Simulation summary

Q: What does r²SCAN+SOC give for Pt2Se3Te (space group P3m1)?
A: The D(E) averaged from about 0.4 eV below to about 0.4 eV above EF is 0.288 states/eV per atom.

Task: estimate the LDA result for Se₁₀Sn₃Ti₂ (space group P-1, triclinic).
Answer: D(E) averaged from about 0.4 eV below to about 0.4 eV above EF 0.419 states/eV per atom